Relaxed structures from a DFT study of these cases:
- a C vacancy with added 3 H near the interface of nitrided SiO2 on the polar faces of 4H-SiC
- a C vacancy near the interface of nitrided SiO2 on the polar faces of 4H-SiC

They can include metastable forms and reference structures, such as a clean host or a free molecule. Learned potentials proposed many of the starting structures, and made any amorphous part.

A periodic cell (C82H6N13O62Si122, charge +1), relaxed in HSE06:
285
Lattice="11.0972 0 0 -0.4268 11.089 0 -0.4669 -0.38 26.8402" pbc="T T T"
C 7.991 0.702 0.552
C 2.033 2.063 0.724
C 3.292 7.292 0.697
C 0.208 7.946 0.686
C 10.133 2.941 0.812
C 6.343 6.518 0.758
N 5.011 1.38 0.939
C 1.219 5.062 0.877
N 8.379 8.786 0.9
N 5.411 9.567 0.881
N 10.547 10.971 0.912
N 7.101 3.612 0.988
N 4.199 4.287 0.991
N 9.253 5.825 1.027
N 2.454 10.251 0.956
Si 9.732 1.135 1.312
Si 5.032 7.854 1.288
Si 1.996 8.551 1.334
Si 10.05 9.288 1.3
Si 7.109 10.008 1.258
Si 1.58 0.326 1.363
Si 6.687 1.906 1.355
Si 3.764 2.592 1.369
Si 0.769 3.336 1.431
Si 8.781 4.138 1.442
Si 5.848 4.78 1.446
Si 2.951 5.518 1.434
Si 8.052 7.078 1.412
Si 4.144 10.76 1.367
Si -0.156 6.251 1.476
C 9.684 1.135 3.216
C 6.715 1.861 3.246
C 5 7.772 3.203
C 1.997 8.496 3.232
C 10.13 9.238 3.214
C 7.137 10.028 3.187
C 1.58 0.381 3.254
C 3.717 2.595 3.265
C 0.75 3.34 3.298
C 8.836 4.091 3.312
C 5.861 4.829 3.314
C 2.887 5.565 3.304
C -0.116 6.29 3.329
C 7.984 7.058 3.289
C 4.149 10.735 3.254
Si 8.845 10.488 3.842
Si 6.29 0.144 3.863
Si 3.292 0.873 3.881
Si 0.297 1.612 3.872
Si 8.41 2.356 3.889
Si 5.43 3.09 3.899
Si 2.457 3.83 3.915
Si 10.552 4.564 3.927
Si 7.561 5.33 3.926
Si 4.588 6.064 3.907
Si 1.595 6.786 3.906
Si 9.694 7.54 3.908
Si 6.704 8.299 3.859
Si 3.716 9.003 3.852
Si 0.725 9.738 3.864
C 6.301 0.142 5.758
C 3.295 0.873 5.775
C 0.291 1.621 5.759
C 8.413 2.356 5.786
C 5.432 3.092 5.794
C 2.45 3.833 5.804
C 10.553 4.574 5.812
C 7.559 5.326 5.809
C 4.584 6.062 5.798
C 1.593 6.788 5.799
C 9.693 7.54 5.8
C 6.701 8.283 5.772
C 3.722 9.001 5.759
C 0.732 9.736 5.763
C 8.847 10.481 5.753
Si 1.567 0.387 6.343
Si 9.689 1.114 6.382
Si 6.711 1.861 6.406
Si 3.728 2.595 6.406
Si 0.737 3.337 6.405
Si 8.835 4.088 6.404
Si 5.854 4.822 6.418
Si 2.881 5.561 6.412
Si -0.123 6.308 6.41
Si 7.983 7.051 6.414
Si 5.001 7.781 6.407
Si 2.017 8.51 6.39
Si 10.126 9.261 6.404
Si 7.141 9.999 6.391
Si 4.173 10.732 6.35
C 1.556 0.388 8.21
C 4.191 10.728 8.229
C 9.687 1.11 8.267
C 6.705 1.861 8.306
C 3.727 2.591 8.3
C 0.736 3.336 8.298
C 8.827 4.094 8.282
C 5.846 4.815 8.312
C 2.882 5.56 8.299
C -0.121 6.32 8.296
C 7.986 7.045 8.314
C 5 7.772 8.31
C 2.023 8.516 8.306
C 10.131 9.265 8.31
C 7.143 9.993 8.293
Si 2.457 10.287 8.719
Si -0.121 -0.094 8.921
Si 7.986 0.629 8.923
Si 4.997 1.348 8.917
Si 2.023 2.065 8.883
Si 10.088 2.841 8.861
Si 7.13 3.589 8.93
Si 4.144 4.315 8.947
Si 1.167 5.094 8.888
Si 9.275 5.809 8.928
Si 6.279 6.537 8.94
Si 3.298 7.277 8.948
Si 0.314 8.038 8.943
Si 8.425 8.77 8.934
Si 5.441 9.489 8.916
H 2.51 10.573 10.152
C 10.069 2.839 10.713
C -0.187 -0.072 10.838
C 7.96 0.629 10.826
C 4.949 1.293 10.832
C 2.023 2.015 10.765
C 7.126 3.578 10.828
C 1.168 5.094 10.756
C 9.283 5.806 10.835
C 6.285 6.519 10.84
C 8.442 8.765 10.833
C 5.481 9.441 10.83
C 4.144 4.285 10.861
C 3.299 7.231 10.865
C 0.332 8.054 10.864
Si 0.712 3.325 11.154
Si 9.654 1.164 11.437
Si 6.682 1.855 11.443
Si 8.857 4.065 11.438
Si 7.997 7.04 11.438
H 3.129 9.597 11.396
Si 3.682 2.557 11.477
Si 5.861 4.8 11.482
Si 2.847 5.496 11.501
Si -0.111 6.271 11.498
Si 5.012 7.718 11.499
Si 10.126 9.291 11.487
Si 7.163 9.987 11.455
H 1.634 10.252 11.546
Si 4.316 10.66 11.549
Si 2.011 8.349 11.613
Si 1.382 0.48 11.664
C 0.717 3.321 12.881
C 9.703 1.182 13.339
C 6.665 1.881 13.311
C 7.998 7.059 13.301
C 7.108 10.009 13.343
C 3.671 2.603 13.382
C 8.891 4.054 13.354
C 5.899 4.824 13.394
C 2.818 5.493 13.437
C -0.13 6.259 13.444
C 4.97 7.714 13.419
C 1.966 8.467 13.442
C 10.113 9.319 13.396
C 4.133 10.704 13.399
C 1.534 0.457 13.609
Si 8.387 2.366 13.93
Si 2.192 3.733 13.896
Si -0.391 4.397 13.897
Si 7.657 5.334 13.928
Si 6.265 0.168 13.978
Si 3.315 0.899 14.043
Si 0.312 1.874 13.963
Si 5.409 3.126 14.002
Si 9.672 7.587 13.968
Si 6.704 8.261 13.975
Si 3.693 8.962 13.976
Si 8.797 10.563 13.956
Si 4.55 5.949 14.065
Si 1.557 6.704 14.132
Si 0.7 9.745 14.122
C 0.703 3.346 15.201
O 7.953 5.458 15.535
H 6.712 8.262 15.454
O 8.379 2.202 15.566
O 3.49 8.916 15.59
O 8.552 10.754 15.585
N 6.307 0.419 15.706
O 3.647 0.966 15.652
O 4.545 5.669 15.698
N 9.504 7.778 15.676
N 5.369 3.106 15.756
N 0.737 9.408 15.847
N 1.624 6.772 15.893
Si 7.928 0.768 16.21
Si 5.062 1.474 16.313
H 0.684 3.338 16.288
Si 2.128 8.413 16.325
Si 8.978 6.323 16.442
Si 5.009 4.497 16.749
O 10.343 5.444 16.712
Si -0.626 8.767 16.724
Si 0.594 6.242 17.211
O 6.122 5.18 17.713
O 8.205 6.785 17.748
O 0.018 7.672 17.741
O 7.919 0.88 17.783
O 3.918 3.929 17.841
O 2.581 8.402 17.846
O 9.77 9.694 17.838
O 4.915 1.528 17.922
Si 6.869 6.352 18.537
O 1.146 5.644 18.628
O 5.948 7.672 18.706
O 0.279 0.655 18.829
Si 3.993 2.589 18.769
O 2.517 1.976 18.954
Si 10.012 10.477 19.231
Si 7.618 0.38 19.284
O 6.026 10.336 19.311
Si 2.461 8.848 19.38
O 2.061 10.412 19.373
Si 1.719 0.736 19.571
O 8.997 -0.252 19.784
Si 5.531 8.841 19.75
O 7.444 5.807 19.933
Si 0.677 6.367 20.049
O 3.942 8.781 20.001
O 7.405 1.723 20.146
O 10.14 6.205 20.131
O 1.424 7.828 20.104
O 4.61 2.8 20.233
O -0.377 9.826 20.57
Si 8.803 5.506 20.759
O 8.919 3.88 20.857
O 6.222 8.464 21.149
O 1.422 0.873 21.167
Si 7.911 2.703 21.344
O 1.19 5.65 21.408
Si 5.122 2.615 21.752
Si 0.211 10.692 21.836
O 6.541 3.383 21.896
O 5.433 1.078 22.172
O 8.567 6.113 22.226
O 7.617 10.417 22.165
O 8.638 1.835 22.503
Si 6.618 9.208 22.509
O 10.53 0.071 22.776
O 3.986 3.126 22.761
O 1.262 9.928 22.803
Si 8.973 0.332 23.006
Si 1.294 5.775 23.011
O 5.334 9.818 23.265
O 7.347 8.152 23.442
Si 5.288 0.239 23.548
Si 7.732 6.601 23.497
O 2.343 6.915 23.457
O 1.835 4.368 23.553
O 6.399 5.704 23.683
O -0.093 6.118 23.752
O 3.731 0.213 23.889
Si 3.189 3.665 24.045
Si 2.036 10.361 24.165
O 8.624 0.016 24.571
O 4.585 7.319 24.695
O 6.145 0.871 24.79
O 4.199 4.685 24.787
Si 5.293 5.866 24.836
O 8.64 6.534 24.811
Si 2.99 7.525 24.795
O 2.555 9.053 24.932
O 1.514 0.14 25.135
O 2.655 2.54 25.078
Si 10.126 6.05 25.106
O -0.045 2.171 25.226
O 8.28 2.366 25.364
Si 7.607 0.868 25.515
O 9.982 4.474 25.488
Si 1.431 1.66 25.685
Si 9.74 2.914 25.833
O 2.541 6.714 26.137
O -0.295 7.14 26.139
O 6.113 5.872 26.222
H 0.792 4.692 26.628

A periodic cell (C82H6N13O62Si122, net moment 1 μB), relaxed in HSE06:
285
Lattice="11.0972 0 0 -0.4268 11.089 0 -0.4669 -0.38 26.8402" pbc="T T T"
C 7.988 0.701 0.553
C 2.031 2.062 0.724
C 3.289 7.292 0.699
C 0.204 7.946 0.688
C 10.13 2.94 0.812
C 6.337 6.518 0.762
N 5.008 1.377 0.939
C 1.215 5.062 0.874
N 8.373 8.786 0.903
N 5.407 9.565 0.884
N 10.544 10.97 0.911
N 7.096 3.609 0.988
N 4.196 4.285 0.988
N 9.247 5.824 1.024
N 2.451 10.249 0.955
Si 9.728 1.133 1.318
Si 5.028 7.854 1.298
Si 1.992 8.55 1.34
Si 10.045 9.288 1.306
Si 7.104 10.006 1.268
Si 1.578 0.324 1.368
Si 6.683 1.903 1.363
Si 3.762 2.59 1.375
Si 0.766 3.335 1.433
Si 8.775 4.137 1.447
Si 2.948 5.516 1.435
Si 8.046 7.077 1.418
Si 4.141 10.758 1.375
Si 5.843 4.778 1.451
Si -0.162 6.25 1.477
C 9.679 1.133 3.216
C 4.995 7.772 3.208
C 1.993 8.495 3.233
C 10.124 9.238 3.215
C 7.131 10.029 3.194
C 1.577 0.381 3.253
C 6.711 1.857 3.251
C 3.715 2.593 3.265
C 0.747 3.338 3.295
C 8.831 4.088 3.311
C 5.857 4.829 3.314
C 2.885 5.562 3.3
C -0.122 6.288 3.324
C 7.979 7.057 3.291
C 4.144 10.733 3.257
Si 6.28 0.141 3.881
Si 3.289 0.871 3.889
Si 0.294 1.611 3.876
Si 8.407 2.353 3.896
Si 5.427 3.089 3.906
Si 2.455 3.828 3.917
Si 10.547 4.562 3.927
Si 7.557 5.33 3.932
Si 4.584 6.063 3.913
Si 1.59 6.781 3.905
Si 9.69 7.54 3.912
Si 6.699 8.299 3.869
Si 3.712 9.004 3.864
Si 0.721 9.737 3.869
Si 8.839 10.487 3.851
C 6.284 0.139 5.778
C 3.292 0.874 5.777
C 0.287 1.62 5.755
C 8.411 2.352 5.788
C 5.432 3.093 5.794
C 2.448 3.83 5.798
C 10.547 4.572 5.804
C 7.558 5.326 5.81
C 4.581 6.062 5.799
C 1.587 6.777 5.785
C 9.69 7.539 5.798
C 6.696 8.283 5.777
C 3.714 9.001 5.766
C 0.728 9.735 5.761
C 8.839 10.48 5.758
Si 1.566 0.388 6.349
Si 9.689 1.112 6.392
Si 6.708 1.86 6.418
Si 3.728 2.597 6.412
Si 0.733 3.338 6.403
Si 8.833 4.085 6.408
Si 5.853 4.823 6.426
Si 2.876 5.558 6.414
Si -0.127 6.304 6.41
Si 7.981 7.052 6.423
Si 4.996 7.783 6.42
Si 2.007 8.495 6.388
Si 10.123 9.261 6.412
Si 7.132 9.998 6.409
Si 4.15 10.73 6.39
C 1.56 0.398 8.202
C 9.692 1.106 8.273
C 6.707 1.861 8.307
C 3.733 2.597 8.293
C 0.733 3.34 8.284
C 8.828 4.092 8.28
C 5.849 4.82 8.314
C 2.88 5.555 8.292
C -0.129 6.312 8.288
C 7.986 7.049 8.315
C 4.995 7.776 8.315
C 2.009 8.484 8.27
C 10.13 9.266 8.31
C 7.131 9.995 8.303
C 4.15 10.728 8.287
Si 2.401 10.243 8.759
Si -0.103 -0.095 8.928
Si 7.99 0.63 8.934
Si 4.999 1.361 8.941
Si 2.027 2.08 8.879
Si 10.094 2.841 8.863
Si 7.134 3.592 8.937
Si 1.165 5.095 8.888
Si 9.273 5.808 8.933
Si 6.277 6.546 8.947
Si 0.308 8.025 8.947
Si 8.423 8.776 8.944
Si 5.423 9.494 8.949
Si 4.146 4.32 8.95
Si 3.289 7.271 8.954
H 2.063 10.246 10.187
C 2.027 2.098 10.742
C 10.085 2.841 10.713
C -0.085 -0.086 10.846
C 7.998 0.633 10.831
C 5.015 1.365 10.835
C 7.149 3.6 10.83
C 1.166 5.112 10.752
C 9.282 5.805 10.834
C 6.287 6.541 10.841
C 8.445 8.782 10.838
C 5.444 9.475 10.85
C 4.158 4.303 10.858
C 3.298 7.206 10.861
C 0.308 8.024 10.863
Si 0.723 3.352 11.15
Si 9.714 1.152 11.44
Si 6.714 1.878 11.443
Si 8.87 4.07 11.437
Si 8.003 7.051 11.436
H 2.966 9.551 11.376
H 2.971 -0.014 11.524
Si 3.707 2.583 11.462
Si 5.871 4.817 11.478
Si 2.855 5.503 11.492
Si -0.112 6.279 11.493
Si 4.993 7.74 11.493
Si 10.151 9.289 11.485
Si 7.144 9.998 11.459
Si 4.224 10.739 11.535
Si 1.531 0.511 11.633
Si 2.006 8.362 11.59
C 0.727 3.323 12.878
C 9.724 1.177 13.337
C 6.685 1.883 13.315
C 8.004 7.06 13.3
C 7.119 10.01 13.347
C 3.684 2.6 13.376
C 8.903 4.053 13.354
C 5.907 4.828 13.391
C 2.825 5.489 13.435
C -0.128 6.252 13.446
C 4.971 7.716 13.415
C 10.123 9.314 13.396
C 4.155 10.705 13.418
C 1.963 8.442 13.452
C 1.556 0.443 13.601
Si 0.336 1.861 13.945
Si 8.406 2.363 13.925
Si 2.206 3.73 13.89
Si -0.378 4.391 13.896
Si 7.665 5.333 13.921
Si 6.272 0.162 13.974
Si 3.335 0.888 14.044
Si 5.421 3.125 13.991
Si 9.681 7.583 13.963
Si 6.704 8.262 13.968
Si 3.69 8.966 13.963
Si 8.811 10.558 13.95
Si 4.554 5.954 14.055
Si 1.561 6.702 14.125
Si 0.717 9.736 14.108
C 0.719 3.337 15.196
H 6.716 8.257 15.448
O 7.955 5.456 15.534
O 8.406 2.203 15.565
O 3.498 8.905 15.587
O 8.568 10.752 15.584
N 6.327 0.427 15.711
O 3.659 0.981 15.662
O 4.554 5.676 15.695
N 9.513 7.771 15.676
N 5.383 3.112 15.752
N 0.744 9.403 15.847
N 1.624 6.756 15.898
Si 7.947 0.771 16.201
Si 5.08 1.479 16.307
H 0.702 3.323 16.284
Si 2.133 8.402 16.308
Si 8.983 6.319 16.436
Si 5.014 4.499 16.735
O 10.341 5.435 16.724
Si -0.615 8.76 16.718
Si 0.595 6.236 17.207
O 6.12 5.177 17.717
O 8.211 6.779 17.747
O 0.017 7.664 17.747
O 7.946 0.884 17.779
O 3.922 3.932 17.835
O 2.582 8.393 17.838
O 9.778 9.687 17.84
O 4.935 1.536 17.922
Si 6.872 6.351 18.527
O 1.145 5.639 18.632
O 5.953 7.673 18.701
O 0.28 0.657 18.831
Si 4.002 2.591 18.756
O 2.526 1.972 18.948
Si 10.015 10.474 19.225
Si 7.629 0.382 19.271
O 6.035 10.339 19.303
Si 2.464 8.844 19.365
O 2.061 10.408 19.369
Si 1.725 0.734 19.562
Si 5.534 8.845 19.738
O 9.002 -0.255 19.788
O 7.441 5.812 19.932
Si 0.677 6.372 20.042
O 3.946 8.786 19.992
O 7.409 1.72 20.143
O 10.138 6.212 20.137
O 1.431 7.828 20.105
O 4.607 2.804 20.229
O -0.375 9.826 20.57
Si 8.8 5.51 20.755
O 8.918 3.882 20.854
O 6.222 8.47 21.141
O 1.429 0.872 21.162
Si 7.911 2.702 21.337
O 1.184 5.655 21.407
Si 5.12 2.616 21.745
Si 0.214 10.695 21.83
O 6.541 3.382 21.892
O 5.432 1.079 22.169
O 8.563 6.108 22.226
O 7.62 10.416 22.168
O 8.637 1.837 22.501
Si 6.617 9.209 22.503
O 10.533 0.078 22.771
O 3.988 3.126 22.76
O 1.262 9.931 22.802
Si 8.975 0.336 23.006
Si 1.288 5.778 23.008
O 5.332 9.819 23.259
O 7.34 8.149 23.436
Si 5.289 0.24 23.544
O 1.835 4.37 23.547
Si 7.728 6.599 23.495
O 2.335 6.918 23.459
O 6.396 5.701 23.686
O -0.098 6.115 23.753
O 3.732 0.216 23.887
Si 3.186 3.665 24.041
Si 2.036 10.365 24.163
O 8.627 0.019 24.572
O 4.581 7.319 24.683
O 6.148 0.869 24.785
O 4.195 4.686 24.785
Si 5.289 5.868 24.837
O 8.637 6.537 24.809
Si 2.987 7.527 24.794
O 2.556 9.057 24.928
O 1.512 0.143 25.131
O 2.65 2.541 25.073
Si 10.121 6.05 25.108
O -0.047 2.173 25.226
O 8.277 2.365 25.363
Si 7.607 0.865 25.519
O 9.974 4.473 25.484
Si 1.429 1.661 25.689
Si 9.736 2.913 25.837
O 2.543 6.718 26.136
O -0.299 7.141 26.137
O 6.105 5.879 26.223
H 0.789 4.691 26.625

A periodic cell (C82H6N13O62Si122, charge -1), relaxed in HSE06:
285
Lattice="11.0972 0 0 -0.4268 11.089 0 -0.4669 -0.38 26.8402" pbc="T T T"
C 7.988 0.701 0.551
C 2.03 2.063 0.723
C 3.287 7.293 0.701
C 0.203 7.946 0.689
C 10.128 2.941 0.812
C 6.335 6.52 0.763
N 5.006 1.378 0.936
C 1.214 5.062 0.874
N 8.373 8.785 0.901
N 5.406 9.565 0.882
N 10.542 10.97 0.908
N 7.094 3.611 0.984
N 4.195 4.286 0.985
N 9.246 5.825 1.021
N 2.449 10.249 0.952
Si 9.728 1.133 1.321
Si 5.026 7.855 1.304
Si 1.991 8.55 1.344
Si 10.044 9.287 1.311
Si 7.103 10.005 1.271
Si 1.576 0.324 1.371
Si 6.681 1.905 1.364
Si 3.761 2.591 1.378
Si 0.765 3.336 1.436
Si 8.773 4.138 1.45
Si 2.946 5.517 1.439
Si 8.045 7.077 1.422
Si 4.139 10.758 1.378
Si 5.842 4.779 1.453
Si -0.163 6.251 1.481
C 9.679 1.133 3.216
C 6.71 1.858 3.247
C 4.993 7.773 3.209
C 1.991 8.495 3.232
C 10.123 9.238 3.215
C 7.13 10.028 3.191
C 1.576 0.38 3.252
C 3.713 2.593 3.263
C 0.745 3.338 3.294
C 8.829 4.089 3.309
C 5.855 4.83 3.313
C 2.883 5.563 3.3
C -0.124 6.288 3.324
C 7.977 7.058 3.29
C 4.143 10.733 3.255
Si 6.281 0.142 3.881
Si 3.287 0.871 3.892
Si 0.293 1.609 3.881
Si 8.405 2.353 3.899
Si 5.426 3.09 3.909
Si 2.453 3.828 3.92
Si 10.545 4.562 3.931
Si 7.555 5.33 3.936
Si 4.582 6.064 3.919
Si 1.588 6.782 3.911
Si 9.688 7.539 3.918
Si 6.697 8.299 3.875
Si 3.709 9.004 3.869
Si 0.719 9.737 3.876
Si 8.838 10.486 3.857
C 6.286 0.14 5.768
C 3.291 0.874 5.773
C 0.288 1.616 5.756
C 8.41 2.351 5.785
C 5.432 3.093 5.791
C 2.447 3.83 5.796
C 10.545 4.569 5.802
C 7.555 5.326 5.81
C 4.579 6.063 5.8
C 1.584 6.778 5.788
C 9.687 7.538 5.798
C 6.693 8.283 5.777
C 3.711 9.001 5.766
C 0.725 9.734 5.762
C 8.837 10.479 5.757
Si 1.567 0.384 6.362
Si 9.688 1.11 6.399
Si 6.707 1.859 6.422
Si 3.727 2.596 6.415
Si 0.732 3.334 6.409
Si 8.831 4.083 6.413
Si 5.85 4.823 6.432
Si 2.874 5.557 6.421
Si -0.13 6.301 6.415
Si 7.978 7.052 6.429
Si 4.991 7.786 6.43
Si 2.003 8.498 6.402
Si 10.12 9.259 6.422
Si 7.129 10 6.416
Si 4.155 10.733 6.388
C 1.562 0.388 8.211
C 9.692 1.103 8.271
C 6.706 1.861 8.305
C 3.733 2.598 8.287
C 0.733 3.333 8.281
C 8.825 4.088 8.278
C 5.846 4.822 8.315
C 2.875 5.554 8.292
C -0.135 6.303 8.284
C 7.981 7.049 8.316
C 4.987 7.781 8.318
C 1.999 8.486 8.282
C 10.125 9.263 8.312
C 7.125 9.996 8.304
C 4.16 10.733 8.26
Si 2.421 10.241 8.767
Si -0.101 -0.098 8.95
Si 7.989 0.631 8.94
Si 4.996 1.36 8.947
Si 2.033 2.074 8.887
Si 10.093 2.836 8.867
Si 7.13 3.59 8.942
Si 1.16 5.088 8.894
Si 9.266 5.803 8.936
Si 4.142 4.319 8.957
Si 6.269 6.551 8.952
Si 3.282 7.269 8.965
Si 0.293 8.014 8.959
Si 8.415 8.78 8.95
Si 5.411 9.506 8.967
H 2.417 10.493 10.222
C 2.044 2.082 10.74
C 10.085 2.838 10.712
C -0.07 -0.072 10.846
C 7.998 0.639 10.832
C 5.013 1.379 10.834
C 7.141 3.6 10.831
C 1.159 5.096 10.752
C 9.261 5.792 10.831
C 6.274 6.555 10.842
C 8.425 8.791 10.839
C 4.153 4.309 10.861
C 3.278 7.21 10.86
C 0.26 7.972 10.857
C 5.402 9.519 10.859
Si 0.733 3.323 11.149
Si 9.731 1.141 11.432
Si 6.705 1.871 11.443
Si 8.863 4.061 11.433
Si 7.993 7.057 11.432
H 3.088 9.549 11.389
Si 3.708 2.578 11.461
Si 5.865 4.824 11.474
Si 2.846 5.509 11.489
Si -0.132 6.257 11.486
Si 4.972 7.771 11.485
Si 10.148 9.296 11.47
H 1.518 9.951 11.51
Si 7.111 10.01 11.454
Si 1.691 0.419 11.624
Si 1.965 8.398 11.563
Si 4.068 10.788 11.574
C 0.734 3.317 12.876
C 9.73 1.175 13.331
C 6.69 1.884 13.319
C 8.004 7.061 13.298
C 7.122 10.013 13.348
C 3.689 2.6 13.382
C 8.904 4.052 13.35
C 5.907 4.832 13.388
C 2.825 5.488 13.431
C -0.131 6.244 13.442
C 4.968 7.722 13.41
C 10.128 9.313 13.39
C 1.964 8.435 13.451
C 4.167 10.714 13.465
C 1.573 0.441 13.62
Si 0.352 1.846 13.931
Si 8.414 2.36 13.917
Si 2.21 3.727 13.887
Si -0.374 4.383 13.891
Si 7.666 5.333 13.913
Si 8.818 10.558 13.94
Si 6.274 0.161 13.98
Si 5.424 3.127 13.985
Si 4.553 5.962 14.043
Si 9.685 7.583 13.951
Si 6.701 8.267 13.959
Si 3.687 8.973 13.96
Si 3.34 0.885 14.061
Si 1.562 6.702 14.11
Si 0.727 9.738 14.101
C 0.72 3.334 15.191
H 6.715 8.255 15.441
O 7.951 5.455 15.531
O 8.422 2.209 15.562
O 3.502 8.889 15.591
O 8.58 10.752 15.581
N 6.345 0.438 15.724
O 3.667 1.006 15.688
O 4.556 5.685 15.691
N 9.518 7.766 15.672
N 5.398 3.122 15.753
N 1.618 6.747 15.893
N 0.747 9.397 15.851
Si 7.965 0.777 16.194
Si 5.097 1.489 16.308
H 0.702 3.325 16.279
Si 2.133 8.391 16.296
Si 8.983 6.317 16.425
Si 5.015 4.505 16.723
O 10.334 5.428 16.733
Si -0.61 8.753 16.712
Si 0.592 6.231 17.198
O 6.114 5.181 17.721
O 8.214 6.778 17.743
O 7.981 0.89 17.778
O 3.922 3.939 17.831
O 0.013 7.657 17.751
O 2.58 8.375 17.833
O 9.782 9.679 17.842
O 4.962 1.553 17.932
Si 6.874 6.355 18.517
O 1.142 5.636 18.631
Si 4.01 2.598 18.746
O 5.958 7.68 18.695
O 0.28 0.659 18.833
O 2.537 1.969 18.942
Si 10.017 10.472 19.219
Si 7.641 0.386 19.259
O 6.043 10.346 19.295
Si 2.466 8.84 19.351
O 2.059 10.404 19.357
Si 1.731 0.733 19.55
Si 5.537 8.853 19.725
O 9.007 -0.255 19.793
O 7.438 5.821 19.93
Si 0.676 6.376 20.032
O 3.949 8.796 19.983
O 7.413 1.72 20.14
O 10.137 6.219 20.139
O 1.438 7.829 20.108
O 4.6 2.816 20.23
O -0.372 9.826 20.569
Si 8.798 5.515 20.747
O 8.917 3.887 20.848
O 6.222 8.48 21.133
O 1.44 0.871 21.154
Si 7.912 2.704 21.331
O 1.179 5.659 21.403
Si 5.12 2.62 21.739
Si 0.218 10.699 21.822
O 6.542 3.383 21.889
O 5.43 1.082 22.164
O 8.56 6.105 22.224
O 7.625 10.419 22.171
O 8.638 1.842 22.498
Si 6.617 9.213 22.496
O 10.538 0.087 22.764
O 3.992 3.128 22.763
O 1.262 9.935 22.8
Si 8.98 0.342 23.003
Si 1.285 5.781 23.003
O 5.333 9.823 23.254
O 7.336 8.149 23.429
Si 5.291 0.244 23.54
O 1.836 4.373 23.54
Si 7.727 6.599 23.491
O 2.329 6.922 23.458
O 6.395 5.702 23.686
O -0.1 6.114 23.753
O 3.734 0.218 23.886
Si 3.185 3.668 24.04
Si 2.037 10.37 24.16
O 8.633 0.024 24.569
O 4.578 7.322 24.672
O 6.153 0.87 24.779
O 4.192 4.69 24.784
Si 5.287 5.872 24.837
O 8.636 6.54 24.805
Si 2.984 7.529 24.793
O 2.556 9.061 24.924
O 1.512 0.148 25.126
O 2.646 2.545 25.07
Si 10.12 6.051 25.11
O -0.048 2.176 25.225
O 8.277 2.366 25.36
Si 7.61 0.866 25.52
O 9.97 4.473 25.48
Si 1.427 1.664 25.692
Si 9.736 2.915 25.84
O 2.545 6.722 26.135
O -0.301 7.143 26.136
O 6.101 5.888 26.221
H 0.787 4.691 26.625
